Calculations on a Mg-for-Ti substitution paired with a vacant O site in rutile (TiO<sub>2</sub>) (charge -1, spin 1/2, about C1 symmetry, nucleus: Ti with 6 O at 1.92 to 2.00 Å, 3.58 Å from the atom with the most spin, mean of 2 alike) with PBEsol on HSE06 geometries (remark: hardly checked against measurements for such a metal; the orbital term is left out, and may be large) yield an A<sub>dip</sub>(⁴⁷Ti) (A∥ = A<sub>iso</sub> + 2A_dip) of -0.34 MHz.

Calculations on Ti on Si's site next to interstitial H in 4H-SiC (P63mc) (4H polytype, charge 0, spin 1/2, on the quasi-cubic site of Si, about Cs symmetry, nucleus: Ti with 1 H at 1.78 Å and 5 C at 1.98 to 2.55 Å, part of the defect and with the most spin) with DD-PBE0 on HSE06 geometries (remark: transition-metal guests' couplings missed their lab check; this charge is never the stable one; the orbital term is left out, and may be large) yield an A<sub>dip</sub>(⁴⁷Ti) (A∥ = A<sub>iso</sub> + 2A_dip) of 11.9 MHz.